Calculated properties

With HSE06 + SOC, we obtain for free carriers (electrons) in Cd2HgSe3 (Cc) a S at carrier concentration 1e+18 cm⁻³ and T = 600 K of -265 μV K⁻¹ and a S at carrier concentration 1e+19 cm⁻³ and T = 600 K of -107 μV K⁻¹.
Calculations on holes in YMgGa (P-62m) with r²SCAN + SOC (remark: The undoped crystal's own electrons and holes change the coefficient by 10 μV/K or more up to 10²⁰ per cm³ at 300 K, up to 10²¹ at 600 K and up to 10²¹ at 900 K, and the second set's often at heavier doping and lower temperature too. Those values, of which some even have their sign reversed, hang on the overlap, and on giving electrons and holes the same relaxation time. r2SCAN can close a real gap. HSE06 gives these bands no gap) yield a S at carrier concentration 1e+18 cm⁻³ and T = 600 K of -30 μV K⁻¹, a S at carrier concentration 1e+19 cm⁻³ and T = 600 K of -29 μV K⁻¹, a S at carrier concentration 1e+20 cm⁻³ and T = 600 K of -24 μV K⁻¹ and a S at carrier concentration 1e+21 cm⁻³ and T = 600 K of 45 μV K⁻¹.
With r²SCAN + SOC, we obtain for holes in Hf(AsO4)F (C2/m) (remark: The holes are so heavy that they may hop rather than move in bands, which the calculation assumes) a S at carrier concentration 1e+18 cm⁻³ and T = 600 K of 836 μV K⁻¹, a S at carrier concentration 1e+19 cm⁻³ and T = 600 K of 638 μV K⁻¹, a S at carrier concentration 1e+20 cm⁻³ and T = 600 K of 439 μV K⁻¹ and a S at carrier concentration 1e+21 cm⁻³ and T = 600 K of 239 μV K⁻¹.
With r²SCAN + SOC, we obtain for holes in CaLu2O4 (Cmcm) a S at carrier concentration 1e+18 cm⁻³ and T = 600 K of 726 μV K⁻¹, a S at carrier concentration 1e+19 cm⁻³ and T = 600 K of 528 μV K⁻¹, a S at carrier concentration 1e+20 cm⁻³ and T = 600 K of 332 μV K⁻¹ and a S at carrier concentration 1e+21 cm⁻³ and T = 600 K of 151 μV K⁻¹.
Calculations on holes in the valence band of MgO6PtY2 (P21/c) with r²SCAN + SOC yield a S at carrier concentration 1e+18 cm⁻³ and T = 600 K of 718 μV K⁻¹, a S at carrier concentration 1e+19 cm⁻³ and T = 600 K of 520 μV K⁻¹, a S at carrier concentration 1e+20 cm⁻³ and T = 600 K of 325 μV K⁻¹ and a S at carrier concentration 1e+21 cm⁻³ and T = 600 K of 148 μV K⁻¹.
With r²SCAN + SOC, we obtain for free carriers (electrons) in Ba2O9SrTi3 (Cmm2) a S at carrier concentration 1e+18 cm⁻³ and T = 600 K of -623 μV K⁻¹, a S at carrier concentration 1e+19 cm⁻³ and T = 600 K of -426 μV K⁻¹, a S at carrier concentration 1e+20 cm⁻³ and T = 600 K of -234 μV K⁻¹ and a S at carrier concentration 1e+21 cm⁻³ and T = 600 K of -76 μV K⁻¹.
Calculations on holes in the valence band of B2BeMg2Rh5 (P4/mbm) with r²SCAN + SOC (remark: The undoped crystal's own electrons and holes change the coefficient by 10 μV/K or more up to 10²¹ per cm³ at 300 K, up to 10²¹ at 600 K and up to 10²¹ at 900 K, and the second set's often at heavier doping and lower temperature too. Those values hang on the overlap, and on giving electrons and holes the same relaxation time. r2SCAN can close a real gap) yield a S at carrier concentration 1e+18 cm⁻³ and T = 600 K of 4 μV K⁻¹, a S at carrier concentration 1e+19 cm⁻³ and T = 600 K of 4 μV K⁻¹, a S at carrier concentration 1e+20 cm⁻³ and T = 600 K of 4 μV K⁻¹ and a S at carrier concentration 1e+21 cm⁻³ and T = 600 K of 3 μV K⁻¹.
With HSE06 + SOC, we obtain for holes in KMgSb (P4/nmm) a S at carrier concentration 1e+18 cm⁻³ and T = 600 K of 580 μV K⁻¹, a S at carrier concentration 1e+19 cm⁻³ and T = 600 K of 383 μV K⁻¹, a S at carrier concentration 1e+20 cm⁻³ and T = 600 K of 196 μV K⁻¹ and a S at carrier concentration 1e+21 cm⁻³ and T = 600 K of 73 μV K⁻¹.
With r²SCAN + SOC, we obtain for holes in Ag3Rh(PO4)2 (C2/m) a S at carrier concentration 1e+18 cm⁻³ and T = 600 K of 755 μV K⁻¹, a S at carrier concentration 1e+19 cm⁻³ and T = 600 K of 557 μV K⁻¹, a S at carrier concentration 1e+20 cm⁻³ and T = 600 K of 360 μV K⁻¹ and a S at carrier concentration 1e+21 cm⁻³ and T = 600 K of 173 μV K⁻¹.
Calculations on holes in the valence band of Suzuki phase Br8Li6Mg with HSE06 + SOC yield a S at carrier concentration 1e+18 cm⁻³ and T = 600 K of 739 μV K⁻¹, a S at carrier concentration 1e+19 cm⁻³ and T = 600 K of 541 μV K⁻¹, a S at carrier concentration 1e+20 cm⁻³ and T = 600 K of 344 μV K⁻¹ and a S at carrier concentration 1e+21 cm⁻³ and T = 600 K of 157 μV K⁻¹.
Calculations on holes in Ag2TiTeO6 (R3) with HSE06 + SOC yield a S at carrier concentration 1e+18 cm⁻³ and T = 600 K of 823 μV K⁻¹, a S at carrier concentration 1e+19 cm⁻³ and T = 600 K of 625 μV K⁻¹, a S at carrier concentration 1e+20 cm⁻³ and T = 600 K of 426 μV K⁻¹ and a S at carrier concentration 1e+21 cm⁻³ and T = 600 K of 228 μV K⁻¹.
Calculations on free carriers (electrons) in Ag3BiS3 (R3c) with r²SCAN + SOC (remark: The undoped crystal's own electrons and holes change the coefficient by 10 μV/K or more up to 10¹⁹ per cm³ at 900 K, and the second set's often at heavier doping and lower temperature too. Those values hang on the gap, and on giving electrons and holes the same relaxation time. r2SCAN usually makes a gap too narrow. HSE06 gives these bands a gap of 1.28 eV) yield a S at carrier concentration 1e+18 cm⁻³ and T = 600 K of -617 μV K⁻¹, a S at carrier concentration 1e+19 cm⁻³ and T = 600 K of -422 μV K⁻¹, a S at carrier concentration 1e+20 cm⁻³ and T = 600 K of -229 μV K⁻¹ and a S at carrier concentration 1e+21 cm⁻³ and T = 600 K of -73 μV K⁻¹.
With HSE06 + SOC, we obtain for free carriers (electrons) in C12H12CdCl2N2O2 (P-1) a S at carrier concentration 1e+18 cm⁻³ and T = 600 K of -677 μV K⁻¹, a S at carrier concentration 1e+19 cm⁻³ and T = 600 K of -479 μV K⁻¹, a S at carrier concentration 1e+20 cm⁻³ and T = 600 K of -282 μV K⁻¹ and a S at carrier concentration 1e+21 cm⁻³ and T = 600 K of -88 μV K⁻¹.
With r²SCAN + SOC, we obtain for holes in MoAl3 (C2/m) (remark: The undoped crystal's own electrons and holes change the coefficient by 10 μV/K or more up to 10²⁰ per cm³ at 300 K, up to 10²¹ at 600 K and up to 10²¹ at 900 K, and the second set's often at heavier doping and lower temperature too. Those values, of which some even have their sign reversed, hang on the overlap, and on giving electrons and holes the same relaxation time. HSE06 gives these bands a gap of 0.09 eV) a S at carrier concentration 1e+18 cm⁻³ and T = 600 K of -46 μV K⁻¹, a S at carrier concentration 1e+19 cm⁻³ and T = 600 K of -41 μV K⁻¹, a S at carrier concentration 1e+20 cm⁻³ and T = 600 K of 15 μV K⁻¹ and a S at carrier concentration 1e+21 cm⁻³ and T = 600 K of 69 μV K⁻¹.
With HSE06 + SOC, we obtain for free carriers (electrons) in BiCaO3 (R3) a S at carrier concentration 1e+18 cm⁻³ and T = 600 K of -754 μV K⁻¹, a S at carrier concentration 1e+19 cm⁻³ and T = 600 K of -556 μV K⁻¹, a S at carrier concentration 1e+20 cm⁻³ and T = 600 K of -359 μV K⁻¹ and a S at carrier concentration 1e+21 cm⁻³ and T = 600 K of -173 μV K⁻¹.
With r²SCAN + SOC, we obtain for free carriers (electrons) in vacancy-ordered double perovskite cesium tellurium bromide a S at carrier concentration 1e+18 cm⁻³ and T = 600 K of -606 μV K⁻¹, a S at carrier concentration 1e+19 cm⁻³ and T = 600 K of -409 μV K⁻¹, a S at carrier concentration 1e+20 cm⁻³ and T = 600 K of -218 μV K⁻¹ and a S at carrier concentration 1e+21 cm⁻³ and T = 600 K of -63 μV K⁻¹.